Computed values

TaCl₅ on an otherwise clean W(110) surface, molecular adsorbate, areal density 0.88 nm⁻² / rev-vdW-DF2 (remark: partly dissociated, with a bond stretched by over 18%; at best metastable, as a reacted form is lower in r2SCAN+rVV10) / shortest Ta-W bond length between adsorbate and surface: 2.60 Å